We ran DFT-LDA on Cd2TiSnO6 (No. 146) (remark: doubtful: it includes the strain energy of another functional's geometry) and found that its enthalpy of mixing ΔH_mix from the R-3 end members CdTiO3 and CdSnO3 is 24.83 meV atom⁻¹.
When RhAgCu2 (No. 156) is calculated with DFT (r2SCAN), the mean density of states in a window of roughly ±0.2 eV centred on EF is 0.700 states/eV per atom, the mean Fermi speed is 4.552 10⁵ m/s, the ħω_p (directional average) is 6.754 eV, the in-plane Drude plasma frequency is 7.242 eV, the Drude ħω_p (c-axis component) is 5.652 eV and the direction-averaged ρλ is 7.821 10⁻¹⁶ Ω m².